Computed values

r2SCAN run on Ba2ZnGe2OS6 (P-421m) finished: single-crystal elastic constant C11 = 77.4 GPa, single-crystal elastic constant C12 = 35.4 GPa, single-crystal elastic constant C13 = 28.8 GPa, single-crystal elastic constant C33 = 73.1 GPa, single-crystal elastic constant C44 = 19.5 GPa, single-crystal elastic constant C66 = 23.3 GPa
r²SCAN+rVV10 and r²SCAN run on low-temperature trithallium lead pentabromide finished: single-crystal elastic constant C44 = 10.4 GPa, single-crystal elastic constant C55 = 10.9 GPa, single-crystal elastic constant C66 = 11.5 GPa
r2SCAN run on CuAlGeSe4 (I-4) finished: single-crystal elastic constant C16 = 0.1 GPa
r²SCAN+U and HSE06 run on manganese indium hafnium oxide (MnIn2HfO6) (R3) finished: single-crystal elastic constant C11 = 285 GPa, single-crystal elastic constant C12 = 154 GPa, single-crystal elastic constant C13 = 113 GPa, single-crystal elastic constant C33 = 221 GPa, single-crystal elastic constant C44 = 57.6 GPa, single-crystal elastic constant C14 = 11.9 GPa
r²SCAN and HSE06 run on EuAl3(BO3)4 (europium aluminium borate) (C2) finished: single-crystal elastic constant C11 = 293 GPa, single-crystal elastic constant C12 = 187 GPa, single-crystal elastic constant C13 = 136 GPa, single-crystal elastic constant C22 = 388 GPa, single-crystal elastic constant C23 = 128 GPa, single-crystal elastic constant C33 = 288 GPa
r2SCAN run on strontium magnesium hafnium sulfide (Sr2MgHfS5) (Cmc21) finished: single-crystal elastic constant C11 = 113 GPa, single-crystal elastic constant C12 = 23.0 GPa, single-crystal elastic constant C13 = 24.6 GPa, single-crystal elastic constant C22 = 69.4 GPa, single-crystal elastic constant C23 = 28.7 GPa, single-crystal elastic constant C33 = 49.9 GPa
r2SCAN run on NaAlP2S6 (Fdd2) finished: single-crystal elastic constant C11 = 21.4 GPa, single-crystal elastic constant C12 = 14.5 GPa, single-crystal elastic constant C13 = 12.5 GPa, single-crystal elastic constant C22 = 36.9 GPa, single-crystal elastic constant C23 = 18.7 GPa, single-crystal elastic constant C33 = 82.6 GPa
r2SCAN run on Ag2GaBS4 (I-4) finished: single-crystal elastic constant C11 = 112 GPa, single-crystal elastic constant C12 = 68.6 GPa, single-crystal elastic constant C13 = 69.5 GPa, single-crystal elastic constant C33 = 94.3 GPa, single-crystal elastic constant C44 = 18.6 GPa, single-crystal elastic constant C66 = 36.2 GPa
r2SCAN run on Cu2CdSiSe3S (Cm) finished: single-crystal elastic constant C11 = 115 GPa, single-crystal elastic constant C12 = 40.8 GPa, single-crystal elastic constant C13 = 58.9 GPa, single-crystal elastic constant C22 = 121 GPa, single-crystal elastic constant C23 = 57.8 GPa, single-crystal elastic constant C33 = 86.8 GPa
r2SCAN run on Ba3Si6O9N4 (P3) finished: single-crystal elastic constant C15 = -16.3 GPa
r²SCAN and HSE06 run on calcium iron nitride (Ca3Fe2N4) (Imm2) finished: single-crystal elastic constant C11 = 132 GPa, single-crystal elastic constant C12 = 68.7 GPa, single-crystal elastic constant C13 = 32.3 GPa, single-crystal elastic constant C22 = 191 GPa, single-crystal elastic constant C23 = 75.6 GPa, single-crystal elastic constant C33 = 96.6 GPa
r²SCAN+U and HSE06 run on calcium cobalt scandium oxide (Ca5Co2Sc2O12) (C2) finished: single-crystal elastic constant C11 = 201 GPa, single-crystal elastic constant C12 = 70.5 GPa, single-crystal elastic constant C13 = 90.4 GPa, single-crystal elastic constant C22 = 190 GPa, single-crystal elastic constant C23 = 69.7 GPa, single-crystal elastic constant C33 = 233 GPa
r2SCAN run on Cs2Mo3O9(TeO3) (P63) finished: single-crystal elastic constant C11 = 112 GPa, single-crystal elastic constant C12 = 44.6 GPa, single-crystal elastic constant C13 = 28.9 GPa, single-crystal elastic constant C33 = 47.4 GPa, single-crystal elastic constant C44 = 16.5 GPa
r2SCAN run on Ag3(NO3)2(N3) (Cmc21) finished: single-crystal elastic constant C44 = 13.4 GPa, single-crystal elastic constant C55 = 3.7 GPa, single-crystal elastic constant C66 = 3.5 GPa
r²SCAN+rVV10 and r²SCAN run on 3R-MoSe2 (R3m) finished: single-crystal elastic constant C11 = 186 GPa, single-crystal elastic constant C12 = 46.7 GPa, single-crystal elastic constant C13 = 14.2 GPa, single-crystal elastic constant C33 = 43.1 GPa, single-crystal elastic constant C44 = 14.9 GPa, single-crystal elastic constant C14 = 3.7 GPa
r2SCAN run on Ag6Mo2O7ClF3 (P3m1) finished: single-crystal elastic constant C11 = 83.4 GPa, single-crystal elastic constant C12 = 61.3 GPa, single-crystal elastic constant C13 = 61.5 GPa, single-crystal elastic constant C33 = 99.1 GPa, single-crystal elastic constant C44 = 5.4 GPa, single-crystal elastic constant C14 = -2.4 GPa
r2SCAN run on SbO(AsO4) (P212121) finished: single-crystal elastic constant C44 = 57.0 GPa, single-crystal elastic constant C55 = 67.2 GPa, single-crystal elastic constant C66 = 68.8 GPa
r2SCAN run on LiAlSe2 (lithium aluminum diselenide) (Pna21) finished: single-crystal elastic constant C11 = 69.6 GPa, single-crystal elastic constant C12 = 32.1 GPa, single-crystal elastic constant C13 = 21.5 GPa, single-crystal elastic constant C22 = 58.7 GPa, single-crystal elastic constant C23 = 24.1 GPa, single-crystal elastic constant C33 = 75.8 GPa
r²SCAN+U and HSE06 run on zinc cobalt oxide (Zn2Co3O8) (P63mc) finished: single-crystal elastic constant C11 = 341 GPa, single-crystal elastic constant C12 = 136 GPa, single-crystal elastic constant C13 = 119 GPa, single-crystal elastic constant C33 = 225 GPa, single-crystal elastic constant C44 = 45.2 GPa
r²SCAN+U and HSE06 run on CaLaCrTiO6 (Pc) finished: single-crystal elastic constant C44 = 110 GPa, single-crystal elastic constant C55 = 104 GPa, single-crystal elastic constant C66 = 106 GPa, single-crystal elastic constant C15 = 2.4 GPa, single-crystal elastic constant C25 = 3.6 GPa, single-crystal elastic constant C35 = -6.1 GPa
r2SCAN run on ordered Mg0.5Zn0.5S (Cm) finished: single-crystal elastic constant C46 = 8.9 GPa
r2SCAN run on paralstonite barium calcium carbonate finished: single-crystal elastic constant C11 = 127 GPa, single-crystal elastic constant C12 = 62.2 GPa, single-crystal elastic constant C13 = 39.4 GPa, single-crystal elastic constant C33 = 82.2 GPa, single-crystal elastic constant C44 = 23.5 GPa, single-crystal elastic constant C14 = -3.4 GPa
r²SCAN+rVV10 and r²SCAN run on KAl2(PO4)2(OH)·4H2O (Pba2) finished: single-crystal elastic constant C44 = 33.2 GPa, single-crystal elastic constant C55 = 36.6 GPa, single-crystal elastic constant C66 = 56.6 GPa
r2SCAN run on tantalum rhodium germanide (TaRhGe) (F-43m) finished: single-crystal elastic constant C11 = 274 GPa, single-crystal elastic constant C12 = 164 GPa, single-crystal elastic constant C44 = 101 GPa
r²SCAN+rVV10 and r²SCAN run on barium calcium magnesium antimonide (BaCaMgSb2) (Cmc21) finished: single-crystal elastic constant C11 = 83.5 GPa, single-crystal elastic constant C12 = 34.0 GPa, single-crystal elastic constant C13 = 21.0 GPa, single-crystal elastic constant C22 = 70.1 GPa, single-crystal elastic constant C23 = 14.6 GPa, single-crystal elastic constant C33 = 58.8 GPa
r²SCAN+rVV10 and r²SCAN run on defect chalcopyrite mercury gallium telluride (I-4) finished: single-crystal elastic constant C11 = 49.4 GPa, single-crystal elastic constant C12 = 21.7 GPa, single-crystal elastic constant C13 = 28.5 GPa, single-crystal elastic constant C33 = 50.5 GPa, single-crystal elastic constant C44 = 26.9 GPa, single-crystal elastic constant C66 = 23.4 GPa
r2SCAN run on orthorhombic silver gallium disulfide finished: single-crystal elastic constant C11 = 90.4 GPa, single-crystal elastic constant C12 = 54.6 GPa, single-crystal elastic constant C13 = 48.4 GPa, single-crystal elastic constant C22 = 96.4 GPa, single-crystal elastic constant C23 = 50.9 GPa, single-crystal elastic constant C33 = 117 GPa
r²SCAN+rVV10 and r²SCAN run on cadmium zinc telluride (CdZn2Te3) (Cc) finished: single-crystal elastic constant C44 = 18.0 GPa, single-crystal elastic constant C55 = 17.6 GPa, single-crystal elastic constant C66 = 22.9 GPa, single-crystal elastic constant C15 = 7.4 GPa, single-crystal elastic constant C25 = -7.0 GPa, single-crystal elastic constant C35 = 0.1 GPa
r2SCAN run on wurtzite beryllium selenide (P63mc) finished: single-crystal elastic constant C11 = 161 GPa, single-crystal elastic constant C12 = 46.1 GPa, single-crystal elastic constant C13 = 29.4 GPa, single-crystal elastic constant C33 = 185 GPa, single-crystal elastic constant C44 = 47.1 GPa
r²SCAN+rVV10 and r²SCAN run on cadmium beryllium telluride (CdBeTe2) (Pmn21) finished: single-crystal elastic constant C44 = 30.9 GPa, single-crystal elastic constant C55 = 30.4 GPa, single-crystal elastic constant C66 = 14.5 GPa
r²SCAN+U and HSE06 run on BaTmFe4O7 (P21) finished: single-crystal elastic constant C44 = 46.4 GPa, single-crystal elastic constant C55 = 33.1 GPa, single-crystal elastic constant C66 = 48.3 GPa, single-crystal elastic constant C15 = -6.7 GPa, single-crystal elastic constant C25 = -1.6 GPa, single-crystal elastic constant C35 = 2.5 GPa
r2SCAN run on ZnO (zinc monoxide) finished: single-crystal elastic constant C11 = 210 GPa, single-crystal elastic constant C12 = 129 GPa, single-crystal elastic constant C13 = 114 GPa, single-crystal elastic constant C33 = 220 GPa, single-crystal elastic constant C44 = 38.0 GPa; vs lab value: C11 = 209.7 GPa (single crystal), C12 = 119.7 GPa (wurtzite), C13 = 106 GPa (wurtzite, single crystal), C33 = 211 GPa, C44 = 44.1 GPa (zincite, single crystal, 298 K)